Calculated properties

| formula | space group | method | result |
|---|---|---|---|
| NiFeSnO4 | Imma | r2SCAN+U | electron effective mass me* along the b direction 0.31 m_0; me* along c 0.34 m_0; effective electron mass in the a direction 0.34 m_0 |
| K3PmHo2S6 | C2/m | r2SCAN+rVV10 | electron effective mass me* along the b direction 0.50 m_0; effective electron mass in the a direction 0.50 m_0; effective electron mass along c* 0.72 m_0 |
| RaSr2O3 | P-3m1, trigonal | r2SCAN | me* in the ab plane 0.50 m_0; me* along c 0.70 m_0 |
| LiCd2GaSe4 | I-4 | r2SCAN+rVV10 | me* in the ab plane 0.17 m_0; me* along c 0.18 m_0 |